a-HfO2 (6.7 OH/nm²), reaction [C6H5S]* + HfCl4 → Cl* + [C6H5S]HfCl3 at a full inhibitor layer of benzenethiol (bound by PhSH + OH* → C6H5S* + H2O; 4.2 per nm²), lateral cell area 1.19 nm², under 10 Pa of gas / transition-state theory on r²SCAN+rVV10 (remark: not checked against measurements; in the adsorbed product the ligand only bridges to the surface; one patch of a glass that a learned potential made; other bonds change too; with estimated vibrations) / log10(k_−1/s⁻¹) for the reverse step at 250 °C: 4.8 / Arrhenius activation energy for product desorption into the gas phase at 250 °C: 0.79 eV / log10 of the pre-exponential factor for product desorption in s⁻¹ at 250 °C: 19.7 / common logarithm of k_des in s⁻¹ for the volatile product at 250 °C: 12.0
bare (110) face of tungsten, reaction MoOF4 → MoOF3* + F* at a full inhibitor layer of acetylacetone (enol) (bound by Hacac → C5H7O2* + ½ H2; 2.7 per nm²), lateral cell area 1.48 nm², under 10 Pa of gas / transition-state theory on r²SCAN+rVV10 (remark: not checked against measurements; other bonds change too; with estimated vibrations) / log10(k_−1/s⁻¹) for the reverse step at 400 °C: 4.5
bare (111) face of copper, reaction C3H7Cl2Si* + H2O → C3H8Cl2Si + OH* at a full inhibitor layer of trichloro(propyl)silane (bound by Si(nPr)Cl3 → SiC3H7Cl2* + Cl*; 2.0 per nm²), lateral cell area 1.48 nm², under 10 Pa of gas / transition-state theory on rev-vdW-DF2//r²SCAN+rVV10 (remark: r2SCAN+rVV10 missed its lab check on layers' densities and losses) / log10(k_−1/s⁻¹) for the reverse step at 250 °C: 6.0 / Arrhenius activation energy for product desorption into the gas phase at 250 °C: 0.57 eV / common logarithm of k_des in s⁻¹ for the volatile product at 250 °C: 11.4 / log10 of the reaction probability at 250 °C: -11.9
O-terminated TiN(111) with 1 ML O on the sites of the next N layer and H on 1/3 of the O atoms, reaction O-H* + MoO2Cl2 → O-MoO2Cl* + HCl, lateral cell area 0.93 nm², under 10 Pa of gas / transition-state theory on r²SCAN+rVV10 (remark: this method missed its lab check on sticking probabilities; the path was followed in a higher electronic state) / log10(k_−1/s⁻¹) for the reverse step at 250 °C: 7.4 / log10 of the reaction probability at 250 °C: -1.5
bare (110) face of molybdenum, reaction MoCl5 → MoCl4* + Cl* at a full inhibitor layer of 3-hexyne (bound by hexyne → C6H9* + ½ H2; 3.3 per nm²), less one molecule per cell,, lateral cell area 1.54 nm², under 10 Pa of gas / transition-state theory on rev-vdW-DF2//r²SCAN+rVV10 (remark: not checked against measurements; an unconfirmed saddle; other bonds change too; with estimated vibrations) / log10(k_−1/s⁻¹) for the reverse step at 400 °C: 7.5
bare (0001) face of ruthenium, reaction Ru(PhEt)(Et-chd) → Ru(PhEt)* + Et-chd* (Ru(PhEt)(Et-chd) = (1-ethyl-1,4-cyclohexadiene)(ethylbenzene)ruthenium) at a full inhibitor layer of trimethoxy(propyl)silane (bound by Si(nPr)(OMe)3 → SiC6H15O3* + ½ H2; 1.9 per nm²), lateral cell area 1.57 nm², under 10 Pa of gas / transition-state theory on r²SCAN+rVV10 (remark: not checked against measurements; a higher saddle may lie on the way; a spectator ligand has slipped on or left its metal; from a constrained structure, not a true saddle; the inhibitors move aside, over an unknown barrier; with estimated vibrations) / log10(k_−1/s⁻¹) for the reverse step at 250 °C: -1.2
amorphous Al2O3 with 7.2 OH per nm², reaction W(CO)6 → W(CO)5* + CO, 1.11 nm² cell, gas at 10 Pa / transition-state theory on optB88-vdW//r²SCAN+rVV10 (remark: r2SCAN+rVV10 missed its lab check on sticking probabilities; one patch of a glass that a learned potential made; other bonds change too; the slab has a lower form) / log10(k_−1/s⁻¹) for the reverse step at 250 °C: 6.6 / log10 of the reaction probability at 250 °C: -9.1
amorphous Si3N4 with 4.3 NH2 and 4.3 NH per nm², reaction N-H* + HfCp2Cl2 → N-Hf(C5H5)2Cl* + HCl (HfCp2Cl2 = dichlorobis(cyclopentadienyl)hafnium), 1.16 nm² cell, gas at 10 Pa / transition-state theory on rev-vdW-DF2//r²SCAN+rVV10 (remark: this method missed its lab check on sticking probabilities; its edge-sharing tetrahedra may be unusually reactive; one patch of a glass that a learned potential made; the adsorbed by-product has given its proton to another atom; the slab has a lower form) / log10(k_−1/s⁻¹) for the reverse step at 250 °C: 5.7